Simulation summary

- In11 Mg2 N18 Sn2 Y3 (#143), temperature: 300, grain: 50: Boltzmann equation in PET-MAD, on a structure that the potential relaxed and DFT didn't mean lattice thermal conductivity κL at 300 K (BTE, machine learning potential) 16.72 W/mK, lattice contribution to the thermal conductivity at 300 K, maximum over all directions (Boltzmann transport, machine-learnt potential) 17.03 W/mK, smallest principal value of the MLIP-based BTE lattice thermal conductivity tensor at 300 K 16.09 W/mK, anisotropy factor κ_lat(max)/κ_lat(min) at T = 300 K from the BTE with MLIP force constants 1.06, average lattice thermal conductivity without isotope scattering at 300 K from the Boltzmann transport equation with a machine-learned interatomic potential 16.88 W/mK, avg. phonon linewidth/frequency (300 K, BTE, ML potential) 0.60 %
- Al1 Lu1 O3 (#62), temperature: 300: Boltzmann equation in PET-MAD, on a structure that the potential relaxed and DFT didn't mean lattice thermal conductivity κL at 300 K (BTE, machine learning potential) 10.34 W/mK, lattice contribution to the thermal conductivity at 300 K, maximum over all directions (Boltzmann transport, machine-learnt potential) 11.33 W/mK, smallest principal value of the MLIP-based BTE lattice thermal conductivity tensor at 300 K 9.30 W/mK, anisotropy factor κ_lat(max)/κ_lat(min) at T = 300 K from the BTE with MLIP force constants 1.22, average lattice thermal conductivity without isotope scattering at 300 K from the Boltzmann transport equation with a machine-learned interatomic potential 10.34 W/mK, avg. phonon linewidth/frequency (300 K, BTE, ML potential) 1.45 % [experiment: thermal conductivity = 11 W/(m K) (perovskite, single crystal, undoped, approximate literature average)]
- Ga2 In1 N3 (#44), temperature: 300: Boltzmann equation in PET-MAD, on a structure that the potential relaxed and DFT didn't mean lattice thermal conductivity κL at 300 K (BTE, machine learning potential) 77.13 W/mK, lattice contribution to the thermal conductivity at 300 K, maximum over all directions (Boltzmann transport, machine-learnt potential) 95.09 W/mK, smallest principal value of the MLIP-based BTE lattice thermal conductivity tensor at 300 K 65.17 W/mK, anisotropy factor κ_lat(max)/κ_lat(min) at T = 300 K from the BTE with MLIP force constants 1.46, average lattice thermal conductivity without isotope scattering at 300 K from the Boltzmann transport equation with a machine-learned interatomic potential 84.07 W/mK, avg. phonon linewidth/frequency (300 K, BTE, ML potential) 0.24 %
- Mg1 O12 W6 (#146), temperature: 300: Boltzmann equation in PET-MAD, on a structure that the potential relaxed and DFT didn't mean lattice thermal conductivity κL at 300 K (BTE, machine learning potential) 9.42 W/mK, lattice contribution to the thermal conductivity at 300 K, maximum over all directions (Boltzmann transport, machine-learnt potential) 13.90 W/mK, smallest principal value of the MLIP-based BTE lattice thermal conductivity tensor at 300 K 7.17 W/mK, anisotropy factor κ_lat(max)/κ_lat(min) at T = 300 K from the BTE with MLIP force constants 1.94, average lattice thermal conductivity without isotope scattering at 300 K from the Boltzmann transport equation with a machine-learned interatomic potential 9.45 W/mK, avg. phonon linewidth/frequency (300 K, BTE, ML potential) 1.39 %
- Fe1 K1 O4 Pt1 (#11), temperature: 300: Boltzmann equation in PET-OMat, on a structure that the potential relaxed and DFT didn't mean lattice thermal conductivity κL at 300 K (BTE, machine learning potential) 5.66 W/mK, lattice contribution to the thermal conductivity at 300 K, maximum over all directions (Boltzmann transport, machine-learnt potential) 10.50 W/mK, smallest principal value of the MLIP-based BTE lattice thermal conductivity tensor at 300 K 1.64 W/mK, anisotropy factor κ_lat(max)/κ_lat(min) at T = 300 K from the BTE with MLIP force constants 6.41, average lattice thermal conductivity without isotope scattering at 300 K from the Boltzmann transport equation with a machine-learned interatomic potential 5.70 W/mK, avg. phonon linewidth/frequency (300 K, BTE, ML potential) 1.77 %
- CuAl2Si2As5 (C2), temperature: 300: Boltzmann equation in PET-MAD, on a structure that the potential relaxed and DFT didn't mean lattice thermal conductivity κL at 300 K (BTE, machine learning potential) 21.21 W/mK, lattice contribution to the thermal conductivity at 300 K, maximum over all directions (Boltzmann transport, machine-learnt potential) 22.01 W/mK, smallest principal value of the MLIP-based BTE lattice thermal conductivity tensor at 300 K 20.06 W/mK, anisotropy factor κ_lat(max)/κ_lat(min) at T = 300 K from the BTE with MLIP force constants 1.10, average lattice thermal conductivity without isotope scattering at 300 K from the Boltzmann transport equation with a machine-learned interatomic potential 21.39 W/mK, avg. phonon linewidth/frequency (300 K, BTE, ML potential) 0.60 %
- Ba3 Ga1 N3 (#62), temperature: 300: Boltzmann equation in PET-MAD, on a structure that the potential relaxed and DFT didn't mean lattice thermal conductivity κL at 300 K (BTE, machine learning potential) 1.40 W/mK, lattice contribution to the thermal conductivity at 300 K, maximum over all directions (Boltzmann transport, machine-learnt potential) 1.83 W/mK, smallest principal value of the MLIP-based BTE lattice thermal conductivity tensor at 300 K 1.14 W/mK, anisotropy factor κ_lat(max)/κ_lat(min) at T = 300 K from the BTE with MLIP force constants 1.61, average lattice thermal conductivity without isotope scattering at 300 K from the Boltzmann transport equation with a machine-learned interatomic potential 1.40 W/mK, avg. phonon linewidth/frequency (300 K, BTE, ML potential) 4.48 %
- MgS (F-43m), temperature: 300, grain: 20: Boltzmann equation in PET-MAD, on a structure that the potential relaxed and DFT didn't mean lattice thermal conductivity κL at 300 K (BTE, machine learning potential) 47.43 W/mK, lattice contribution to the thermal conductivity at 300 K, maximum over all directions (Boltzmann transport, machine-learnt potential) 47.43 W/mK, smallest principal value of the MLIP-based BTE lattice thermal conductivity tensor at 300 K 47.43 W/mK, anisotropy factor κ_lat(max)/κ_lat(min) at T = 300 K from the BTE with MLIP force constants 1.00, average lattice thermal conductivity without isotope scattering at 300 K from the Boltzmann transport equation with a machine-learned interatomic potential 50.39 W/mK, avg. phonon linewidth/frequency (300 K, BTE, ML potential) 0.58 %
- CsMnF3 (Pm-3m), temperature: 300, grain: 50: Boltzmann equation in PET-OMat, on a structure that the potential relaxed and DFT didn't mean lattice thermal conductivity κL at 300 K (BTE, machine learning potential) 2.53 W/mK, lattice contribution to the thermal conductivity at 300 K, maximum over all directions (Boltzmann transport, machine-learnt potential) 2.53 W/mK, smallest principal value of the MLIP-based BTE lattice thermal conductivity tensor at 300 K 2.53 W/mK, anisotropy factor κ_lat(max)/κ_lat(min) at T = 300 K from the BTE with MLIP force constants 1.00, average lattice thermal conductivity without isotope scattering at 300 K from the Boltzmann transport equation with a machine-learned interatomic potential 2.53 W/mK, avg. phonon linewidth/frequency (300 K, BTE, ML potential) 4.98 %
- KSi2P3 (C2/c), temperature: 300: Boltzmann equation in PET-MAD, on a structure that the potential relaxed and DFT didn't mean lattice thermal conductivity κL at 300 K (BTE, machine learning potential) 2.98 W/mK, lattice contribution to the thermal conductivity at 300 K, maximum over all directions (Boltzmann transport, machine-learnt potential) 4.06 W/mK, smallest principal value of the MLIP-based BTE lattice thermal conductivity tensor at 300 K 0.89 W/mK, anisotropy factor κ_lat(max)/κ_lat(min) at T = 300 K from the BTE with MLIP force constants 4.55, average lattice thermal conductivity without isotope scattering at 300 K from the Boltzmann transport equation with a machine-learned interatomic potential 3.00 W/mK, avg. phonon linewidth/frequency (300 K, BTE, ML potential) 1.27 %
- As1 Be1 Ge2 P3 Se2 Zn3 (#25), temperature: 300: Boltzmann equation in PET-MAD, on a structure that the potential relaxed and DFT didn't mean lattice thermal conductivity κL at 300 K (BTE, machine learning potential) 22.48 W/mK, lattice contribution to the thermal conductivity at 300 K, maximum over all directions (Boltzmann transport, machine-learnt potential) 26.39 W/mK, smallest principal value of the MLIP-based BTE lattice thermal conductivity tensor at 300 K 14.92 W/mK, anisotropy factor κ_lat(max)/κ_lat(min) at T = 300 K from the BTE with MLIP force constants 1.77, average lattice thermal conductivity without isotope scattering at 300 K from the Boltzmann transport equation with a machine-learned interatomic potential 24.25 W/mK, avg. phonon linewidth/frequency (300 K, BTE, ML potential) 0.68 %
- Mg1 O6 V2 (#12), temperature: 300: Boltzmann equation in PET-MAD, on a structure that the potential relaxed and DFT didn't mean lattice thermal conductivity κL at 300 K (BTE, machine learning potential) 4.49 W/mK, lattice contribution to the thermal conductivity at 300 K, maximum over all directions (Boltzmann transport, machine-learnt potential) 6.10 W/mK, smallest principal value of the MLIP-based BTE lattice thermal conductivity tensor at 300 K 3.12 W/mK, anisotropy factor κ_lat(max)/κ_lat(min) at T = 300 K from the BTE with MLIP force constants 1.96, average lattice thermal conductivity without isotope scattering at 300 K from the Boltzmann transport equation with a machine-learned interatomic potential 4.50 W/mK, avg. phonon linewidth/frequency (300 K, BTE, ML potential) 3.83 %
- O8 Ti1 W3 (#186), temperature: 300, grain: 50: Boltzmann equation in PET-MAD, on a structure that the potential relaxed and DFT didn't mean lattice thermal conductivity κL at 300 K (BTE, machine learning potential) 12.10 W/mK, lattice contribution to the thermal conductivity at 300 K, maximum over all directions (Boltzmann transport, machine-learnt potential) 13.74 W/mK, smallest principal value of the MLIP-based BTE lattice thermal conductivity tensor at 300 K 8.82 W/mK, anisotropy factor κ_lat(max)/κ_lat(min) at T = 300 K from the BTE with MLIP force constants 1.56, average lattice thermal conductivity without isotope scattering at 300 K from the Boltzmann transport equation with a machine-learned interatomic potential 12.27 W/mK, avg. phonon linewidth/frequency (300 K, BTE, ML potential) 1.02 %
- AgCaWReO8 (P2/c), temperature: 300: Boltzmann equation in PET-MAD, on a structure that the potential relaxed and DFT didn't mean lattice thermal conductivity κL at 300 K (BTE, machine learning potential) 0.97 W/mK, lattice contribution to the thermal conductivity at 300 K, maximum over all directions (Boltzmann transport, machine-learnt potential) 1.20 W/mK, smallest principal value of the MLIP-based BTE lattice thermal conductivity tensor at 300 K 0.75 W/mK, anisotropy factor κ_lat(max)/κ_lat(min) at T = 300 K from the BTE with MLIP force constants 1.59, average lattice thermal conductivity without isotope scattering at 300 K from the Boltzmann transport equation with a machine-learned interatomic potential 0.97 W/mK, avg. phonon linewidth/frequency (300 K, BTE, ML potential) 5.30 %
- Al5 B1 O9 (#36), temperature: 300: Boltzmann equation in PET-MAD, on a structure that the potential relaxed and DFT didn't mean lattice thermal conductivity κL at 300 K (BTE, machine learning potential) 8.89 W/mK, lattice contribution to the thermal conductivity at 300 K, maximum over all directions (Boltzmann transport, machine-learnt potential) 10.49 W/mK, smallest principal value of the MLIP-based BTE lattice thermal conductivity tensor at 300 K 7.28 W/mK, anisotropy factor κ_lat(max)/κ_lat(min) at T = 300 K from the BTE with MLIP force constants 1.44, average lattice thermal conductivity without isotope scattering at 300 K from the Boltzmann transport equation with a machine-learned interatomic potential 8.91 W/mK, avg. phonon linewidth/frequency (300 K, BTE, ML potential) 1.16 % [experiment: thermal conductivity = 4.96 W/(m K) (ceramic, 298 K, 99% dense)]
- Hf1 O2 (#141), temperature: 300: Boltzmann equation in PET-OMat, on a structure that the potential relaxed and DFT didn't mean lattice thermal conductivity κL at 300 K (BTE, machine learning potential) 16.95 W/mK, lattice contribution to the thermal conductivity at 300 K, maximum over all directions (Boltzmann transport, machine-learnt potential) 20.44 W/mK, smallest principal value of the MLIP-based BTE lattice thermal conductivity tensor at 300 K 9.97 W/mK, anisotropy factor κ_lat(max)/κ_lat(min) at T = 300 K from the BTE with MLIP force constants 2.05, average lattice thermal conductivity without isotope scattering at 300 K from the Boltzmann transport equation with a machine-learned interatomic potential 17.02 W/mK, avg. phonon linewidth/frequency (300 K, BTE, ML potential) 1.47 % [experiment: Hf1 O2 (monoclinic, P21/c): thermal conductivity = 1.14 W/(m K)]
- S1 Se1 Zn2 (#115), temperature: 300: Boltzmann equation in PET-MAD, on a structure that the potential relaxed and DFT didn't mean lattice thermal conductivity κL at 300 K (BTE, machine learning potential) 20.87 W/mK, lattice contribution to the thermal conductivity at 300 K, maximum over all directions (Boltzmann transport, machine-learnt potential) 21.10 W/mK, smallest principal value of the MLIP-based BTE lattice thermal conductivity tensor at 300 K 20.43 W/mK, anisotropy factor κ_lat(max)/κ_lat(min) at T = 300 K from the BTE with MLIP force constants 1.03, average lattice thermal conductivity without isotope scattering at 300 K from the Boltzmann transport equation with a machine-learned interatomic potential 21.92 W/mK, avg. phonon linewidth/frequency (300 K, BTE, ML potential) 1.31 %
- Cu2 O11 Ta4 (#15), temperature: 300: Boltzmann equation in PET-OMat, on a structure that the potential relaxed and DFT didn't mean lattice thermal conductivity κL at 300 K (BTE, machine learning potential) 2.56 W/mK, lattice contribution to the thermal conductivity at 300 K, maximum over all directions (Boltzmann transport, machine-learnt potential) 3.62 W/mK, smallest principal value of the MLIP-based BTE lattice thermal conductivity tensor at 300 K 1.98 W/mK, anisotropy factor κ_lat(max)/κ_lat(min) at T = 300 K from the BTE with MLIP force constants 1.83, average lattice thermal conductivity without isotope scattering at 300 K from the Boltzmann transport equation with a machine-learned interatomic potential 2.57 W/mK, avg. phonon linewidth/frequency (300 K, BTE, ML potential) 3.03 %
- TaV2PO10 (P4/n), temperature: 300: Boltzmann equation in PET-MAD, on a structure that the potential relaxed and DFT didn't mean lattice thermal conductivity κL at 300 K (BTE, machine learning potential) 4.86 W/mK, lattice contribution to the thermal conductivity at 300 K, maximum over all directions (Boltzmann transport, machine-learnt potential) 6.29 W/mK, smallest principal value of the MLIP-based BTE lattice thermal conductivity tensor at 300 K 1.99 W/mK, anisotropy factor κ_lat(max)/κ_lat(min) at T = 300 K from the BTE with MLIP force constants 3.16, average lattice thermal conductivity without isotope scattering at 300 K from the Boltzmann transport equation with a machine-learned interatomic potential 4.86 W/mK, avg. phonon linewidth/frequency (300 K, BTE, ML potential) 2.63 %
- Al2 As4 Ga1 Ge1 Li1 (#160), temperature: 300: Boltzmann equation in PET-MAD, on a structure that the potential relaxed and DFT didn't mean lattice thermal conductivity κL at 300 K (BTE, machine learning potential) 13.75 W/mK, lattice contribution to the thermal conductivity at 300 K, maximum over all directions (Boltzmann transport, machine-learnt potential) 18.88 W/mK, smallest principal value of the MLIP-based BTE lattice thermal conductivity tensor at 300 K 3.47 W/mK, anisotropy factor κ_lat(max)/κ_lat(min) at T = 300 K from the BTE with MLIP force constants 5.44, average lattice thermal conductivity without isotope scattering at 300 K from the Boltzmann transport equation with a machine-learned interatomic potential 14.08 W/mK, avg. phonon linewidth/frequency (300 K, BTE, ML potential) 0.84 %
- Ca1 Sn4 Te5 (#87), temperature: 300: Boltzmann equation in PET-MAD, on a structure that the potential relaxed and DFT didn't mean lattice thermal conductivity κL at 300 K (BTE, machine learning potential) 1.46 W/mK, lattice contribution to the thermal conductivity at 300 K, maximum over all directions (Boltzmann transport, machine-learnt potential) 1.91 W/mK, smallest principal value of the MLIP-based BTE lattice thermal conductivity tensor at 300 K 1.24 W/mK, anisotropy factor κ_lat(max)/κ_lat(min) at T = 300 K from the BTE with MLIP force constants 1.54, average lattice thermal conductivity without isotope scattering at 300 K from the Boltzmann transport equation with a machine-learned interatomic potential 1.47 W/mK, avg. phonon linewidth/frequency (300 K, BTE, ML potential) 7.06 %
- CuPd3O4 (Cmmm), temperature: 300: Boltzmann equation in PET-MAD, on a structure that the potential relaxed and DFT didn't mean lattice thermal conductivity κL at 300 K (BTE, machine learning potential) 45.17 W/mK, lattice contribution to the thermal conductivity at 300 K, maximum over all directions (Boltzmann transport, machine-learnt potential) 53.70 W/mK, smallest principal value of the MLIP-based BTE lattice thermal conductivity tensor at 300 K 36.60 W/mK, anisotropy factor κ_lat(max)/κ_lat(min) at T = 300 K from the BTE with MLIP force constants 1.47, average lattice thermal conductivity without isotope scattering at 300 K from the Boltzmann transport equation with a machine-learned interatomic potential 48.75 W/mK, avg. phonon linewidth/frequency (300 K, BTE, ML potential) 0.60 %
- Cd1 Cs8 O12 Pb7 (#146), temperature: 300: Boltzmann equation in PET-MAD, on a structure that the potential relaxed and DFT didn't mean lattice thermal conductivity κL at 300 K (BTE, machine learning potential) 0.61 W/mK, lattice contribution to the thermal conductivity at 300 K, maximum over all directions (Boltzmann transport, machine-learnt potential) 0.62 W/mK, smallest principal value of the MLIP-based BTE lattice thermal conductivity tensor at 300 K 0.60 W/mK, anisotropy factor κ_lat(max)/κ_lat(min) at T = 300 K from the BTE with MLIP force constants 1.03, average lattice thermal conductivity without isotope scattering at 300 K from the Boltzmann transport equation with a machine-learned interatomic potential 0.61 W/mK, avg. phonon linewidth/frequency (300 K, BTE, ML potential) 7.71 %
- CdZn4O5 (P-4m2), temperature: 300: Boltzmann equation in PET-MAD, on a structure that the potential relaxed and DFT didn't mean lattice thermal conductivity κL at 300 K (BTE, machine learning potential) 17.18 W/mK, lattice contribution to the thermal conductivity at 300 K, maximum over all directions (Boltzmann transport, machine-learnt potential) 20.88 W/mK, smallest principal value of the MLIP-based BTE lattice thermal conductivity tensor at 300 K 9.79 W/mK, anisotropy factor κ_lat(max)/κ_lat(min) at T = 300 K from the BTE with MLIP force constants 2.13, average lattice thermal conductivity without isotope scattering at 300 K from the Boltzmann transport equation with a machine-learned interatomic potential 18.61 W/mK, avg. phonon linewidth/frequency (300 K, BTE, ML potential) 0.85 %
- Cu6 O8 Pb1 (#225), temperature: 300, grain: 50: Boltzmann equation in PET-MAD, on a structure that the potential relaxed and DFT didn't mean lattice thermal conductivity κL at 300 K (BTE, machine learning potential) 11.21 W/mK, lattice contribution to the thermal conductivity at 300 K, maximum over all directions (Boltzmann transport, machine-learnt potential) 11.21 W/mK, smallest principal value of the MLIP-based BTE lattice thermal conductivity tensor at 300 K 11.21 W/mK, anisotropy factor κ_lat(max)/κ_lat(min) at T = 300 K from the BTE with MLIP force constants 1.00, average lattice thermal conductivity without isotope scattering at 300 K from the Boltzmann transport equation with a machine-learned interatomic potential 11.37 W/mK, avg. phonon linewidth/frequency (300 K, BTE, ML potential) 1.41 %
- Au3 Mg2 Mn1 Sb3 (#44), temperature: 300: Boltzmann equation in PET-OMat, on a structure that the potential relaxed and DFT didn't (remark: without scattering by electrons or spins; metallic, and in good metals electrons carry most of the heat; the lattice part leaves out scattering by electrons, so may be too high) mean lattice thermal conductivity κL at 300 K (BTE, machine learning potential) 2.16 W/mK, lattice contribution to the thermal conductivity at 300 K, maximum over all directions (Boltzmann transport, machine-learnt potential) 2.28 W/mK, smallest principal value of the MLIP-based BTE lattice thermal conductivity tensor at 300 K 1.93 W/mK, anisotropy factor κ_lat(max)/κ_lat(min) at T = 300 K from the BTE with MLIP force constants 1.18, average lattice thermal conductivity without isotope scattering at 300 K from the Boltzmann transport equation with a machine-learned interatomic potential 2.16 W/mK, lattice thermal conductivity along the a axis at 300 K from the Boltzmann transport equation with a machine learning interatomic potential 2.27 W/mK
- Au2 Bi1 Sb1 Te2 (#9), temperature: 300: Boltzmann equation in PET-MAD, on a structure that the potential relaxed and DFT didn't mean lattice thermal conductivity κL at 300 K (BTE, machine learning potential) 0.97 W/mK, lattice contribution to the thermal conductivity at 300 K, maximum over all directions (Boltzmann transport, machine-learnt potential) 1.26 W/mK, smallest principal value of the MLIP-based BTE lattice thermal conductivity tensor at 300 K 0.62 W/mK, anisotropy factor κ_lat(max)/κ_lat(min) at T = 300 K from the BTE with MLIP force constants 2.05, average lattice thermal conductivity without isotope scattering at 300 K from the Boltzmann transport equation with a machine-learned interatomic potential 0.97 W/mK, avg. phonon linewidth/frequency (300 K, BTE, ML potential) 2.15 %
- AgVO2 (R-3m), temperature: 300: Boltzmann equation in PET-OMat, on a structure that the potential relaxed and DFT didn't mean lattice thermal conductivity κL at 300 K (BTE, machine learning potential) 21.68 W/mK, lattice contribution to the thermal conductivity at 300 K, maximum over all directions (Boltzmann transport, machine-learnt potential) 26.87 W/mK, smallest principal value of the MLIP-based BTE lattice thermal conductivity tensor at 300 K 19.08 W/mK, anisotropy factor κ_lat(max)/κ_lat(min) at T = 300 K from the BTE with MLIP force constants 1.41, average lattice thermal conductivity without isotope scattering at 300 K from the Boltzmann transport equation with a machine-learned interatomic potential 21.85 W/mK, avg. phonon linewidth/frequency (300 K, BTE, ML potential) 1.40 %
- Cu2CdTiTe4 (P-42m), temperature: 300: Boltzmann equation in PET-MAD, on a structure that the potential relaxed and DFT didn't mean lattice thermal conductivity κL at 300 K (BTE, machine learning potential) 1.28 W/mK, lattice contribution to the thermal conductivity at 300 K, maximum over all directions (Boltzmann transport, machine-learnt potential) 1.69 W/mK, smallest principal value of the MLIP-based BTE lattice thermal conductivity tensor at 300 K 0.46 W/mK, anisotropy factor κ_lat(max)/κ_lat(min) at T = 300 K from the BTE with MLIP force constants 3.67, average lattice thermal conductivity without isotope scattering at 300 K from the Boltzmann transport equation with a machine-learned interatomic potential 1.29 W/mK, avg. phonon linewidth/frequency (300 K, BTE, ML potential) 4.44 %
- calcite-type AlBO3, temperature: 300: Boltzmann equation in PET-MAD, on a structure that the potential relaxed and DFT didn't mean lattice thermal conductivity κL at 300 K (BTE, machine learning potential) 40.60 W/mK, lattice contribution to the thermal conductivity at 300 K, maximum over all directions (Boltzmann transport, machine-learnt potential) 41.01 W/mK, smallest principal value of the MLIP-based BTE lattice thermal conductivity tensor at 300 K 39.78 W/mK, anisotropy factor κ_lat(max)/κ_lat(min) at T = 300 K from the BTE with MLIP force constants 1.03, average lattice thermal conductivity without isotope scattering at 300 K from the Boltzmann transport equation with a machine-learned interatomic potential 41.17 W/mK, avg. phonon linewidth/frequency (300 K, BTE, ML potential) 0.59 %
- O6 Sb2 Zn1 (#136), temperature: 300: Boltzmann equation in PET-MAD, on a structure that the potential relaxed and DFT didn't mean lattice thermal conductivity κL at 300 K (BTE, machine learning potential) 17.83 W/mK, lattice contribution to the thermal conductivity at 300 K, maximum over all directions (Boltzmann transport, machine-learnt potential) 17.95 W/mK, smallest principal value of the MLIP-based BTE lattice thermal conductivity tensor at 300 K 17.60 W/mK, anisotropy factor κ_lat(max)/κ_lat(min) at T = 300 K from the BTE with MLIP force constants 1.02, average lattice thermal conductivity without isotope scattering at 300 K from the Boltzmann transport equation with a machine-learned interatomic potential 18.21 W/mK, avg. phonon linewidth/frequency (300 K, BTE, ML potential) 1.08 %
- Cu2 Li1 Nb1 Se4 (#111), temperature: 300: Boltzmann equation in PET-MAD, on a structure that the potential relaxed and DFT didn't mean lattice thermal conductivity κL at 300 K (BTE, machine learning potential) 5.88 W/mK, lattice contribution to the thermal conductivity at 300 K, maximum over all directions (Boltzmann transport, machine-learnt potential) 7.10 W/mK, smallest principal value of the MLIP-based BTE lattice thermal conductivity tensor at 300 K 3.45 W/mK, anisotropy factor κ_lat(max)/κ_lat(min) at T = 300 K from the BTE with MLIP force constants 2.06, average lattice thermal conductivity without isotope scattering at 300 K from the Boltzmann transport equation with a machine-learned interatomic potential 6.00 W/mK, avg. phonon linewidth/frequency (300 K, BTE, ML potential) 2.42 %